First-principles data

LaNiCuAl2 in P4/nmm by WC → calculated band gap 0.00 eV
Sr2Cu2CoO2Se2 in I4/mmm by r2SCAN (remark: doubtful: it includes the strain energy of another functional's geometry) → E_f -1.49 eV atom⁻¹
Hf3MnN (hafnium manganese nitride) in Cmcm, orthorhombic, neutral Mn-site vacancy (VMn), 30-atom cell, from the pure elements by HSE06 (remark: doubtful: it includes the strain energy of another functional's geometry) → formation energy -0.59 eV
YbFe2 intermetallic in P63/mmc, hexagonal, (10-10) surface plane, 8.6 Å film by PBEsol (remark: doubtful) → γ_surf 1.42 J/m2
Sn2OF5 in C2/m, monoclinic, Br incorporated on the O sublattice (BrO), 1 in 4 by HSE06 → substitution energy 4.67 eV
ScAl2N3 in P3m1, neutral Sc vacancy (site 2 of 2), 48-atom cell by PBEsol → maximum site-projected spin moment 0.523 Bohr magnetons
C54 titanium disilicide (110) surface, 4.1 Å film by r2SCAN+D3(BJ) (remark: doubtful) → work function φ 3.78 eV [experimental value: TiSi2 (Fddd): work function = 4 eV]
BaSrIn4O8 (barium strontium indium oxide) in Pm, monoclinic by LDA → directionally averaged hole effective mass (harmonic mean) 1.441 m_e
NiS6F2 in C2/m by r2SCAN+rVV10 → unit cell dimension a 7.807 Å, lattice constant b 11.19 Å, c-axis length 4.055 Å
β-zinc tetraborate, Ge incorporated on the B sublattice (GeB) (site 1 of 2), 1 in 16 by MACE-MPA-0 (machine-learned potential) → substitution energy 3.54 eV
YFe2O4 (yttrium iron oxide) in P2/m, monoclinic, Co incorporated on the Fe sublattice (CoFe), 1 in 8 by HSE06 → net spin magnetization integrated over the cell 1 Bohr magnetons
CrNbCN in P4/mmm, neutral O interstitial, 32-atom cell by PBEsol → density of states within about 0.4 eV of the Fermi energy 0.439 states/eV per atom, net spin magnetization integrated over the cell 0.005 Bohr magnetons, maximum site-projected spin moment 2.122 Bohr magnetons
AgGaS2 in Pna21, (010) surface, 7.9 Å film by r2SCAN+D3(BJ)-ATM → γ_surf 0.53 J/m2
La2Pd4AuSb3 (lanthanum palladium gold antimonide) in C222, orthorhombic, Cd incorporated on the Sb sublattice (CdSb) (4-fold site), 1 in 9 by r2SCAN → unit cell dimension a 6.415 Å, lattice constant b 6.446 Å, c-axis length 10.80 Å, ⟨d_NN⟩ (dopant site, 4-fold coordination) 2.786 Å, ΔV_atom/V_atom -0.191 %
ZrNi2Si2 (zirconium nickel silicide) in I4/mmm, tetragonal, Hf incorporated on the Zr sublattice (HfZr), 1 in 5 by HSE06 → substitution energy 0.35 eV
Sr3TiAl2O9 (strontium titanium aluminum oxide) in P-3m1, trigonal, neutral Sr-site vacancy (VSr) (site 2 of 2), 45-atom cell, from the pure elements by r2SCAN → formation energy 10.20 eV
Ag5In2Sn2 intermetallic in P-1, triclinic, (010) surface plane, 5.1 Å film by PBEsol → work function φ 4.16 eV
Zn2SrSb2O8 in P-3, trigonal by MACE-MPA-0 (machine-learned potential) → E_f -1.73 eV atom⁻¹
wurtzite zinc telluride in P63mc, hexagonal, Cr incorporated on the Zn sublattice (CrZn), 1 in 18 by vdW-DF2 → net spin magnetization integrated over the cell 4.001 Bohr magnetons, maximum site-projected spin moment 3.565 Bohr magnetons
ScHfPtPd intermetallic in F-43m, cubic, neutral Sc antisite on the Hf site (ScHf), 32-atom cell, from the pure elements by SevenNet-0 (machine-learned potential) → formation energy -0.68 eV
TaZrSe2Te2 in P-3m1, trigonal, Nb incorporated on the Ta sublattice (NbTa), 14.3% Nb by v2-sregTM (remark: doubtful: the cells may differ in a second way, such as a distortion that only some of them made, so their differences needn't come from the stated change) → density of states within about 0.4 eV of the Fermi energy 0.409 states/eV per atom
SrGa4O7 (strontium gallium oxide) in C2/c, monoclinic, Ti incorporated on the Ga sublattice (TiGa) (site 1 of 2), 1 in 8 by PBEsol (remark: doubtful: the moment doesn't fit the electron count, so bands are partly filled on this k-mesh) → net spin magnetization integrated over the cell 0.612 Bohr magnetons, maximum site-projected spin moment 0.408 Bohr magnetons
CoTi2S4 (cobalt titanium sulfide) in C2/m, monoclinic, (001) surface plane, 10.2 Å film by r2SCAN → γ_surf 1.68 J/m2
RbIrTe2 (rubidium iridium telluride) in R-3m, rhombohedral, (11-20) surface plane, 8.2 Å film by PBEsol → IP 3.37 eV
Zr8CO3 in C2/m, monoclinic, neutral Zr-site vacancy (VZr) (site 1 of 3), 36-atom cell, from the pure elements by PBEsol → formation energy 3.46 eV
MgCdZnSe3 in P3m1 by TASK → effective mass of electrons 0.19 m_e
RbMgAuTe2 (rubidium magnesium gold telluride) in Cmme, orthorhombic by mBJ → directionally averaged hole effective mass (harmonic mean) 0.805 m_e
TiCu3Al2 intermetallic in P63/mmc, hexagonal, In incorporated on the Al sublattice (InAl), 1 in 12 by r2SCAN → density of states within about 0.4 eV of the Fermi energy 0.445 states/eV per atom
Au7AgIn2Sb2 in C2/m, Ge substituting for Sb, 1 in 4 by PET-OMat-S (machine-learned potential) → substitution energy 0.24 eV
Hf5N4 (hafnium nitride) in I4/m, tetragonal, (100) surface plane, 3.5 Å film by PET-OMAD-S (machine-learned potential) → γ_surf 2.21 J/m2
CoPt2Ni in R-3m, (11-20) surface, 12.0 Å film by r2SCAN → average nearest-neighbor distance 2.564 Å, separation of the film's two opposite outermost atomic planes 10.68 Å, shortest nearest-neighbor distance 2.412 Å
orthorhombic yttrium orthoferrite (100) surface, 5.5 Å film by r2SCAN → net spin moment 0.79 μ_B/atom